Calculations on a (101) film of TiHg (t ≈ 14 Å, outermost Hg atoms replaced with Cd) with DFT-PBEsol (remark: doubtful) yield a density of states within about 0.2 eV of the Fermi energy of 1.071 states/eV per atom, a spin polarization near the Fermi level of 9.73 % and a maximum local spin moment of 1.041 Bohr magnetons.
Calculations on FeZn [P4/mmm] with HISS yield a density of states within about 0.2 eV of the Fermi energy of 0.312 states/eV per atom, a spin polarization near the Fermi level of -36.18 % and a maximum local spin moment of 3.120 Bohr magnetons.
Calculations on Y$_2$CoAl [P4/mmm] with r2SCAN-L yield a density of states within about 0.2 eV of the Fermi energy of 0.503 states/eV per atom, a mean carrier speed at the Fermi energy of 3.942 10⁵ m/s, a spin polarization near the Fermi level of 4.97 % and a maximum local spin moment of 1.395 Bohr magnetons.
With DFT-PBEsol, we obtain for Sn$_2$GeSi [Pm] a density of states within about 0.2 eV of the Fermi energy of 0.093 states/eV per atom, a G$_{VRH}$ of 32.68 GPa, a Hill-averaged Young's modulus of 82.07 GPa, a Poisson's ratio (Voigt–Reuss–Hill average) of 0.256, an empirical Vickers hardness estimate of 4.935 GPa and a v$_L$ (polycrystal) of 4.421 km/s.
With DFT-r2SCAN, we obtain for the (100) surface of PdZn3 [I4/mmm] (5.7 Å film) a density of states within about 0.2 eV of the Fermi energy of 0.334 states/eV per atom.
With MGGAC, we obtain for a (100) slab of HfTa$_2$Nb$_2$C$_5$ [C2/m] (10.6 Å thick) a density of states within about 0.2 eV of the Fermi energy of 0.342 states/eV per atom.
Calculations on a (001) film of Sc$_3$GeS$_2$ (roughly 11 Å in thickness, a {110} face of the cubic parent, outermost scandium substituted with aluminum) with HSE12s yield a density of states within about 0.2 eV of the Fermi energy of 0.338 states/eV per atom.
Calculations on a (100) slab of Pd$_5$Au$_2$Zn$_2$ [C2/m] (11.2 Å thick) with DFT-r2SCAN yield a density of states within about 0.2 eV of the Fermi energy of 0.460 states/eV per atom.
Calculations on Zr$_2$AuAg [P4mm] with rVV10 yield a density of states within about 0.2 eV of the Fermi energy of 0.555 states/eV per atom and a mean carrier speed at the Fermi energy of 4.777 10⁵ m/s.
With SCAN+rVV10, we obtain for Au$_3$Cu$_2$Ge [P4/mmm] a density of states within about 0.2 eV of the Fermi energy of 0.305 states/eV per atom.
With DFT-PBEsol, we obtain for RhZn [Pm$\bar{3}$m] a density of states within about 0.2 eV of the Fermi energy of 0.779 states/eV per atom and a mean carrier speed at the Fermi energy of 4.729 10⁵ m/s.
Calculations on Co3PdNi2 [P3m1] with DFT-PBEsol yield a density of states within about 0.2 eV of the Fermi energy of 1.064 states/eV per atom, a spin polarization near the Fermi level of -68.70 %, a G$_{VRH}$ of 109.4 GPa, a Hill-averaged Young's modulus of 282.8 GPa, a c$_{11}$ of 405.9 GPa and a c$_{12}$ of 154.3 GPa.